- YAu3Ga3 in P2_1/m: r²SCAN reflectivity for light of wavelength 450 nm 58 %, reflectivity for light of wavelength 550 nm 59 %, reflectivity for light of wavelength 633 nm 60 %, reflectivity for light of wavelength 650 nm 60 %
- Mg5Ni9P7 in P-6: r²SCAN reflectivity for light of wavelength 450 nm 37 %, reflectivity for light of wavelength 550 nm 41 %, reflectivity for light of wavelength 633 nm 46 %, reflectivity for light of wavelength 650 nm 48 %
- CaIrO3 in Cmcm: r²SCAN reflectivity for light of wavelength 450 nm 25 %, reflectivity for light of wavelength 550 nm 18 %, reflectivity for light of wavelength 633 nm 15 %, reflectivity for light of wavelength 650 nm 14 %
- Ag2Zn in C2/c: r²SCAN reflectivity for light of wavelength 450 nm 79 %, reflectivity for light of wavelength 550 nm 85 %, reflectivity for light of wavelength 633 nm 89 %, reflectivity for light of wavelength 650 nm 90 %
- CaSn2Sb in P4/mmm: r²SCAN+rVV10 reflectivity for light of wavelength 450 nm 74 %, reflectivity for light of wavelength 550 nm 78 %, reflectivity for light of wavelength 633 nm 80 %, reflectivity for light of wavelength 650 nm 80 %
- NbFe4Zn in F-43m: r²SCAN reflectivity for light of wavelength 450 nm 52 %, reflectivity for light of wavelength 550 nm 60 %, reflectivity for light of wavelength 633 nm 56 %, reflectivity for light of wavelength 650 nm 56 %
- Sr2MgCuZn2 in Ibam: r²SCAN reflectivity for light of wavelength 450 nm 66 %, reflectivity for light of wavelength 550 nm 63 %, reflectivity for light of wavelength 633 nm 63 %, reflectivity for light of wavelength 650 nm 63 %
- La4YMg2 in R-3m: r²SCAN reflectivity for light of wavelength 450 nm 64 %, reflectivity for light of wavelength 550 nm 67 %, reflectivity for light of wavelength 633 nm 68 %, reflectivity for light of wavelength 650 nm 68 %